DFT results

alpha-PbO2 in Pbcn, no. 60, Y dopant on a Pb site, sublattice concentration 1/8 / HSE06 / calculated largest Eg near the Fermi energy: 0.412 eV / calculated ε(lowest unoccupied) − ε(highest occupied): 0.060 eV / net spin magnetic moment per cell: 1 μB / largest local spin magnetic moment μ_spin: 0.363 μB; vs observed: undoped PbO2 (β, P42/mnm): optical gap 1.7 eV
Co2Pt3 in I4/mmm / PBEsol / E_f: -0.08 eV/atom
orthorhombic Ni3Cr3Ca2SrP6 in F222, no. 22 / MACE-MPA-0 (machine-learned potential) / mean atomic volume: 16.6 Å³/atom
monoclinic Cu3Pd2 in C2/m, no. 12, neutral vacancy on the Cu sublattice (site 2 of 2), 30-atom cell, Cu-rich growth conditions / r²SCAN / E_f: 1.24 eV
rhombohedral NiBa4O6 in R-3c, no. 167, neutral vacancy on the Ni sublattice, supercell size: 44 atoms, reference: pure elements / PBEsol / E_f: 4.49 eV
HfZr2S3Se3, sheet / r²SCAN / a: 6.473 Å / vertical height h between the lowest and highest atoms: 2.988 Å
cubic Ga12Mn(001) slab in Im-3, no. 204, 7.5 Å slab / PBEsol / surface energy: 0.76 J m⁻²
rhombohedral AlGa3In3P7 in R3m, no. 160, Cd dopant on an In site (site 3 of 3), sublattice concentration 1/9 / MACE-MPA-0 (machine-learned potential) / substitutional energy: 0.34 eV
Pb2CdSSe2 in I4mm, (110) surface, 11.9 Å film / mBEEF (remark: doubtful: it includes the strain energy of another functional's geometry) / surface energy: 0.11 J m⁻²
orthorhombic Pt2La3Ca(110) slab in Pmc21, no. 26, 13.0 Å slab / SG4 / electronic density of states near the Fermi level (within about 0.2 eV): 0.993 states/eV per atom
tetragonal CaBa5 in P4/mmm, no. 123, neutral He interstitial, 24 atoms/cell / PBEsol / electronic density of states near the Fermi level (within about 0.4 eV): 1.421 states/eV per atom
tetragonal Zn9AgIr2 in P4/mmm, no. 123 / PBEsol / electronic density of states near the Fermi level (within about 0.4 eV): 0.298 states/eV per atom
tetragonal RuY2Ca in P4/mmm, no. 123 / LDA / electronic density of states near the Fermi level (within about 0.2 eV): 0.777 states/eV per atom
PtNi3 in R-3m / MACE-MPA-0 (machine-learned potential) / E_f: 0.03 eV/atom
Pd3Ag8 in C2/m, (001) surface, 9.8 Å film / PET-OMat-S (machine-learned potential) / surface energy: 1.12 J m⁻²
LiCd2AlSe4 in I-4, Sn substituting for Al, 1 in 5 / HSE06 (remark: doubtful: it includes the strain energy of another functional's geometry) / substitutional energy: 2.44 eV
Pt2Bi3Te in P-3, Mo substituting for Bi, 1 in 18 / PBEsol / electronic density of states near the Fermi level (within about 0.4 eV): 0.491 states/eV per atom
orthorhombic NbTi5(010) slab in Amm2, no. 38, 9.8 Å slab / PBEsol / surface energy: 2.01 J m⁻²
trigonal InCaCsBr6 in P312, no. 149 / r2SCAN-L / calculated VBM–CBM gap: 3.17 eV
orthorhombic GaCrAg2F8(010) slab in Cmmm, no. 65, 11.4 Å slab / LDA / calculated VBM–CBM gap: 1.03 eV
tetragonal PtNb2Si2 in P4/mbm, no. 127 / r2SCAN+rVV10 / electronic density of states near the Fermi level (within about 0.4 eV): 0.526 states/eV per atom
monoclinic Mo2CrWZr2 in C2/m, no. 12 / TM / mean atomic volume: 17.4 Å³/atom
MoAlSb, (100) film, about 9 Å thick, with Tl for the outermost Al / PBEsol / workfunction: 4.11 eV
monoclinic SnIn3Ag10Sb2 in Pm, no. 6, neutral In-on-Ag antisite (site 3 of 10), supercell size: 32 atoms, reference: pure elements / r²SCAN / E_f: 0.31 eV
monoclinic Sn8Rh4LaCa3 in Cm, no. 8 / r²SCAN / average distance from Ca to its 13 nearest neighbors: 3.371 Å / average distance from La to its 13 nearest neighbors: 3.388 Å
hexagonal MoBaO3 in P63/mmc, no. 194, Sc dopant on a Mo site, sublattice concentration 1/8 / BEEF-vdW (remark: doubtful: it includes the strain energy of another functional's geometry) / substitutional energy: -4.23 eV
monoclinic Al4Fe8U in C2/m, no. 12, neutral U-on-Fe antisite (site 1 of 2), supercell size: 26 atoms, reference: pure elements / r²SCAN (remark: doubtful: it includes the strain energy of another functional's geometry) / E_f: 1.74 eV
Fe2PdMnCo5 in Cm / HSE06 / net spin moment: 2.18 μB/atom
hexagonal Ni2CoRu(11-20) slab in P-6m2, no. 187, 5.1 Å slab / HSE06 (remark: doubtful: the run may have ended in a false, metastable or unconverged electronic or spin state) / net spin moment: 1.38 μB/atom
trigonal In3Pd2 in P-3m1, no. 164, Cd dopant on an In site (6-fold site), sublattice concentration 1/18 / HSE06 / substitutional energy: 0.25 eV
orthorhombic Sn4Cu11Ni in Pmm2, no. 25, neutral C interstitial, supercell size: 32 atoms, reference: pure elements / HSE06 (remark: doubtful: it includes the strain energy of another functional's geometry) / E_f: 3.34 eV
orthorhombic AlCo2Zr2(010) slab in Immm, no. 71, 10.4 Å slab / r2SCAN+rVV10 / electronic density of states near the Fermi level (within about 0.2 eV): 0.748 states/eV per atom